Simulation summary

When the (110) face of magnesium pyrovanadate (Mg2V2O7) (space group C2/m) is calculated with r2SCAN, the ΔE_ads of undissociated H2 at the r²SCAN level is -0.12 eV.
When an InOTi3(100) slab (space group Pm-3m) is calculated with r2SCAN, the ΔE_ads of undissociated H2 at the r²SCAN level is -0.48 eV.
When the (001) surface of orthorhombic Ba2SiO4 (space group Pnma) is calculated with r2SCAN, the ΔE_ads of undissociated H2 at the r²SCAN level is -0.10 eV.
We ran r2SCAN on the (10-11) surface of AlB2-type TaB2 (space group P6/mmm) and found that its ΔE_ads of undissociated H2 at the r²SCAN level is -0.34 eV.
When the (301) surface of FeCo8 (space group I4/mmm) is calculated with r2SCAN, the ΔE_ads of undissociated H2 at the r²SCAN level is -0.32 eV.
When an AlB2-type niobium diboride(10-11) slab (space group P6/mmm) is calculated with r2SCAN, the ΔE_ads of undissociated H2 at the r²SCAN level is -0.34 eV.
We ran r2SCAN on a wurtz-stannite copper zinc silicon sulfide(010) slab and found that its ΔE_ads of undissociated H2 at the r²SCAN level is -0.05 eV.
When an Al2Ga4O9(0001) slab (space group P-3c1) is calculated with r2SCAN, the ΔE_ads of undissociated H2 at the r²SCAN level is -0.12 eV.